First-principles data

Compound  Symmetry  Case  Method  Result
zinc-blende InSb  F-43m  +2% biaxial strain in the (111) plane  PBE+D4  strain energy per atom 7.103 meV per atom; mean in-plane stress σ_∥ (positive = tensile) 1.597 GPa
PtSe2  -  sheet, uniaxial strain of +4% in the sheet plane, transverse to the shortest primitive vector, no Poisson relaxation  GFN1-xTB (tight binding)  strain energy per atom 10.33 meV per atom; 2D uniaxial stress σ (positive in tension) 2.060 N/m
ordered GaAs0.25P0.75  No. 215  under uniaxial strain of -2.4% in the [110] direction  GFN1-xTB (tight binding)  strain energy per atom 4.145 meV per atom; tension-positive uniaxial stress -2.478 GPa
GeSb2Se2Te2  No. 166  (0001) in-plane biaxial strain of -1.5%  PET-OMat-S (machine-learned potential)  strain energy per atom 3.894 meV per atom; mean in-plane stress σ_∥ (positive = tensile) -1.371 GPa